Computed values

r²SCAN gives RhRu<sub>5</sub>Ta<sub>4</sub> (space group C2/m, monoclinic) a mean Bader basin volume (Ta) of 12.8 Å³, a mean Bader basin volume (Ru) of 17.0 Å³ and a mean Bader basin volume (Rh) of 17.0 Å³.
r²SCAN predicts that Ni<sub>2</sub>RuSe<sub>4</sub> (space group P-1, triclinic) has a colour CIELAB (L*) of 75, a colour CIELAB (a*) of 1, a colour CIELAB (b*) of 4 and a colour CIELAB (C*) of 4.
r²SCAN predicts that VFeNi14 (space group P4/mmm) has a formation energy of -0.06 eV/atom.
r²SCAN gives Ag<sub>4</sub>Al<sub>9</sub>Ba (space group I4/mcm, tetragonal) a permittivity at 633 nm (ε1) of -13 and a permittivity at 633 nm (ε2) of 25.